{"compound": "ZrO2 (zirconium dioxide)", "space_group": "Pca21, orthorhombic", "system": "gold dopant on a zirconium site", "method": "r²SCAN", "remark": "the spin is unsure", "number of unpaired electrons per defect of charge +1": 0.0, "number of unpaired electrons per defect of charge 0": 1, "number of unpaired electrons per defect of charge -1": 0.0, "number of unpaired electrons per defect of charge -2": 1, "number of unpaired electrons per defect of charge -3": 0.0, "on-site magnetic moment of Au in the 0 charge state, integrated over the PAW sphere [μ_B]": 0.32}